We ran r²SCAN+rVV10 with HSE06 band edges on the ThOTe(001)/SiB3(010) heterojunction and found that its valence offset (film less substrate) is 0.844 eV and its conduction offset (film less substrate) is -0.804 eV.
When Fm-3m Rb2PbCl6(110) on Pnma GeS(001) is calculated with r²SCAN+rVV10 with HSE06 band edges, the valence offset (film less substrate) is -2.16 eV and the conduction offset (film less substrate) is -1.57 eV.
We ran r²SCAN+rVV10 with HSE06 band edges on Pnma LaYO3(100) on F-43m GaAs(100) and found that its valence offset (film less substrate) is -3.23 eV and its conduction offset (film less substrate) is 1.82 eV.
We ran r²SCAN+rVV10 with HSE06 band edges on the LiC(101)/hexagonal GaN(10-10) heterojunction and found that its valence offset (film less substrate) is -1.28 eV and its conduction offset (film less substrate) is 0.165 eV.
When the RbBr(100)/MgTe2(100) heterojunction is calculated with r²SCAN+rVV10 with HSE06 band edges, the valence offset (film less substrate) is -1.71 eV and the conduction offset (film less substrate) is 1.91 eV.
We ran r²SCAN+rVV10 with HSE06 band edges on the monoclinic ZrO2(11-1)/YTaO4(11-1) heterojunction and found that its valence offset (film less substrate) is 0.289 eV and its conduction offset (film less substrate) is -0.142 eV.
We ran r²SCAN+rVV10 with HSE06 band edges on the Ba4As2O(001)/Cu2ZnGeSe4(001) heterojunction and found that its valence offset (film less substrate) is 0.879 eV and its conduction offset (film less substrate) is 1.22 eV.
When I4/mmm K2HgO2(001) on Fm-3m SrS(100) is calculated with r²SCAN+rVV10 with HSE06 band edges, the valence offset (film less substrate) is 0.258 eV and the conduction offset (film less substrate) is 0.128 eV.
We ran r²SCAN+rVV10 with HSE06 band edges on the AlInAs2(100) [zincblende (110)]/AlInP2(100) [zincblende (110)] heterojunction and found that its valence offset (film less substrate) is 0.582 eV and its conduction offset (film less substrate) is -0.207 eV.
When the Ho2O2Se(0001)/WSe2(0001) heterojunction is calculated with r²SCAN+rVV10 with HSE06 band edges (remark: 4f levels left out), the valence offset (film less substrate) is 0.402 eV and the conduction offset (film less substrate) is 1.95 eV.
We ran r²SCAN+rVV10 with HSE06 band edges on the CaMg2Bi2(0001)/ZnTe(110) heterojunction and found that its valence offset (film less substrate) is 0.988 eV and its conduction offset (film less substrate) is -0.475 eV.
We ran r²SCAN+rVV10 with HSE06 band edges on the ZnSnAs2(110)/GaSb(110) heterojunction and found that its valence offset (film less substrate) is -0.473 eV and its conduction offset (film less substrate) is -0.444 eV.
We ran r²SCAN+rVV10 with HSE06 band edges on the ZnAl2S4(110)/SrTiO3(110) heterojunction and found that its valence offset (film less substrate) is 0.796 eV and its conduction offset (film less substrate) is 0.872 eV.
We ran r²SCAN+rVV10 with HSE06 band edges on the Na2Te(110)/tetragonal BaTiO3(110) heterojunction and found that its valence offset (film less substrate) is 1.89 eV and its conduction offset (film less substrate) is 1.33 eV.
We ran r²SCAN+rVV10 with HSE06 band edges on the Mg4Nb2O9(0001)/K2Pt(111) heterojunction and found that its valence offset (film less substrate) is -2.16 eV and its conduction offset (film less substrate) is 1.26 eV.
When the Bi2Te2Se(0001)/K3As(0001) heterojunction is calculated with r²SCAN+rVV10 with HSE06 band edges, the valence offset (film less substrate) is -0.777 eV and the conduction offset (film less substrate) is -1.21 eV.
We ran r²SCAN+rVV10 with HSE06 band edges on the KBiS2(10-14)/InP(110) heterojunction and found that its valence offset (film less substrate) is -1.07 eV and its conduction offset (film less substrate) is -0.757 eV.
When the ferroelectric orthorhombic HfO2(110)/cubic ZrO2(110) heterojunction is calculated with r²SCAN+rVV10 with HSE06 band edges, the valence offset (film less substrate) is -0.261 eV and the conduction offset (film less substrate) is 0.784 eV.
When the InGaAs2(100) [zincblende (110)]/Ba3MgNb2O9(11-20) heterojunction is calculated with r²SCAN+rVV10 with HSE06 band edges, the valence offset (film less substrate) is 3.28 eV and the conduction offset (film less substrate) is -0.418 eV.
When the Na2S(111)/BaS3(101) heterojunction is calculated with r²SCAN+rVV10 with HSE06 band edges, the valence offset (film less substrate) is -0.129 eV and the conduction offset (film less substrate) is 1.01 eV.
When Pca21 ZrO2(110) on Fdd2 Ag2O3(010) is calculated with r²SCAN+rVV10 with HSE06 band edges, the valence offset (film less substrate) is -0.374 eV and the conduction offset (film less substrate) is 3.43 eV.
We ran r²SCAN+rVV10 with HSE06 band edges on the Ca3BiN(100)/Mg2SiO4(010) heterojunction and found that its valence offset (film less substrate) is 4.45 eV and its conduction offset (film less substrate) is -1.63 eV.
We ran r²SCAN+rVV10 with HSE06 band edges on the InN(0001)B/ZnAl2S4(111) heterojunction, coincidence cell 2 and found that its valence offset (film less substrate) is 0.626 eV and its conduction offset (film less substrate) is -2.10 eV.
We ran r²SCAN+rVV10 with HSE06 band edges on the Ba2ZnAs2(010)/BP(110) heterojunction and found that its valence offset (film less substrate) is 1.03 eV and its conduction offset (film less substrate) is 0.195 eV.
When the NaNO3(0001)/Si(111) heterojunction is calculated with r²SCAN+rVV10 with HSE06 band edges, the valence offset (film less substrate) is -3.24 eV and the conduction offset (film less substrate) is 0.774 eV.
When the Mg2Ge(111)/Sb2Se3(100) heterojunction is calculated with r²SCAN+rVV10 with HSE06 band edges, the valence offset (film less substrate) is 1.10 eV and the conduction offset (film less substrate) is 0.180 eV.
We ran r²SCAN+rVV10 with HSE06 band edges on the MoO3(100)/LaCuOSe(100) heterojunction and found that its valence offset (film less substrate) is -2.58 eV and its conduction offset (film less substrate) is -2.00 eV.
We ran r²SCAN+rVV10 with HSE06 band edges on the MgO(100)/tetragonal PbTiO3(210) heterojunction and found that its valence offset (film less substrate) is -1.25 eV and its conduction offset (film less substrate) is 2.59 eV.
When the cubic GaN(100)/BaO(100) heterojunction is calculated with r²SCAN+rVV10 with HSE06 band edges, the valence offset (film less substrate) is 0.431 eV and the conduction offset (film less substrate) is 0.208 eV.
We ran r²SCAN+rVV10 with HSE06 band edges on the AlAs(110)/Sb2AsS2(20-1) heterojunction and found that its valence offset (film less substrate) is -0.428 eV and its conduction offset (film less substrate) is 0.945 eV.
When the InSb(110)/Si3Ge(112) [diamond structure (110)] heterojunction is calculated with r²SCAN+rVV10 with HSE06 band edges, the valence offset (film less substrate) is 0.114 eV and the conduction offset (film less substrate) is -0.622 eV.
When the NaNO3(11-20)/NaLuS2(10-14) heterojunction is calculated with r²SCAN+rVV10 with HSE06 band edges, the valence offset (film less substrate) is -3.00 eV and the conduction offset (film less substrate) is -1.12 eV.